We ran r²SCAN+rVV10 on monoclinic (P21/c) ZrO2 with Nd on 6.25% of the cation sites and compensating vacancies on 1.56% of the O sites (stress-free, one quasi-random Zr30Nd2O63 cell) and found that its Bader charge of Nd (average) is 2.20 e, its Bader charge of Zr (average) is 2.68 e and its Bader charge of O (average) is -1.34 e. We ran DFT-PBEsol on the band of the torsion of OH bonded to Hf (3 modes per cell) on (-111) facet of monoclinic HfO<sub>2</sub> hydroxylated to 2.3 terminal and 2.3 bridging OH sites per nm² (1.3 nm² surface cell) (remark: not checked against measurements; rough, from few k-points) and found that its IR band intensity per simulation cell (sum over both field directions parallel to the surface) is 100 km/mol.